Calculated properties

Sb3Se3O2 in I4/mmm
functional: MACE-MPA-0+D3(BJ) (machine-learned potential)
formation energy per atom: -0.73 eV atom⁻¹

Ga7PAs6 in R3m
functional: DFT-r2SCAN
formation energy per atom: -0.46 eV atom⁻¹

AgSn2Te3 in Immm
functional: LAK
remark: doubtful: it includes the strain energy of another functional's geometry
formation energy per atom: -0.09 eV atom⁻¹

AlAs in I4/mmm
functional: OFR2
remark: doubtful: it includes the strain energy of another functional's geometry
formation energy per atom: -0.27 eV atom⁻¹
experiment: AlAs (zincblende, F-43m): formation enthalpy = -116.3 kJ/mol, or -0.6027 eV/atom (300 K)

La2Ni3MnSi4 in P-4m2
functional: PET-OMat-S (machine-learned potential)
formation energy per atom: -0.72 eV atom⁻¹

C2CuN2Se2 in C2/m
functional: r2SCAN+D3(BJ)-ATM
formation energy per atom: 0.43 eV atom⁻¹

CoNi2Ge4 in R-3m
functional: DFT-r2SCAN
formation energy per atom: -0.12 eV atom⁻¹

Sr4PdAg3 in R-3m
functional: DFT-PBEsol
formation energy per atom: -0.29 eV atom⁻¹

ZnTiBr6 in Fm-3m
functional: PET-MAD-S 1.6 (machine-learned potential)
formation energy per atom: -1.10 eV atom⁻¹

AlGaSe2 in Cm
functional: SevenNet-l3i5+D3(BJ) (machine-learned potential)
formation energy per atom: -0.62 eV atom⁻¹

stannite Cu2CdSnSe4 in I-42m
functional: SOGGA
formation energy per atom: -0.31 eV atom⁻¹

La2NiHgO6 in R-3
functional: rSCAN
remark: doubtful: it includes the strain energy of another functional's geometry
formation energy per atom: -2.24 eV atom⁻¹

Ni2Cu3Pt3Al2 in Pm
functional: DFT-r2SCAN
formation energy per atom: -0.26 eV atom⁻¹

Ti5W4Ir in P4/mmm
functional: DFT-PBEsol
formation energy per atom: -0.16 eV atom⁻¹

FeZr2Ga2 in P4/mbm
functional: PET-OMat-S (machine-learned potential)
formation energy per atom: -0.39 eV atom⁻¹

Fe2TeSe6 in P4_2/mnm
functional: DFT-PBEsol
formation energy per atom: -0.02 eV atom⁻¹

Al6TeO12 in R-3
functional: DFT (LDA)
remark: doubtful: it includes the strain energy of another functional's geometry
formation energy per atom: -2.89 eV atom⁻¹

MnCo3Ge2O8 in Imma
functional: PBE+U
formation energy per atom: -1.76 eV atom⁻¹

Cu2HgIn2S5 in Cm
functional: DFT-r2SCAN
formation energy per atom: -0.55 eV atom⁻¹

Ni2In in P-3m1
functional: rSCAN
remark: doubtful: it includes the strain energy of another functional's geometry
formation energy per atom: -0.05 eV atom⁻¹

Ga2Al2NP3 in Cm
functional: DFT-HSE06
formation energy per atom: -0.59 eV atom⁻¹

BaTi2ZrO6 in P4/mmm
functional: DFT (LDA)
remark: doubtful: it includes the strain energy of another functional's geometry
formation energy per atom: -3.30 eV atom⁻¹

RhNiAgIr3 in Amm2
functional: DFT-PBEsol
formation energy per atom: 0.38 eV atom⁻¹

Ca2GeP2 in Cmc2_1
functional: PBEsol+D3(BJ)
remark: doubtful: it includes the strain energy of another functional's geometry
formation energy per atom: -0.90 eV atom⁻¹

FeRh2Pt3 in P3m1
functional: optB88-vdW
remark: doubtful: it includes the strain energy of another functional's geometry
formation energy per atom: -0.01 eV atom⁻¹

MgTi2N in C2/m
functional: PET-OMat-S (machine-learned potential)
remark: doubtful
formation energy per atom: -0.95 eV atom⁻¹

Mn2Ti3GaS8 in R-3m
functional: MACE-MPA-0 (machine-learned potential)
remark: not the ground state
formation energy per atom: -1.02 eV atom⁻¹

Y2NiO4 in I4/mmm
functional: r2SCAN+rVV10
remark: doubtful: it includes the strain energy of another functional's geometry
formation energy per atom: -2.99 eV atom⁻¹

VSb2S6 in R3
functional: r2SCAN+rVV10
remark: doubtful: it includes the strain energy of another functional's geometry
formation energy per atom: -0.42 eV atom⁻¹

Pb2MgSbBi in Cmc2_1
functional: MACE-MPA-0 (machine-learned potential)
formation energy per atom: -0.06 eV atom⁻¹

NbIrGa5 in P4/mmm
functional: PET-OMat-S (machine-learned potential)
formation energy per atom: -0.26 eV atom⁻¹

LaAu4Sn in F-43m
functional: DFT-r2SCAN
formation energy per atom: -0.48 eV atom⁻¹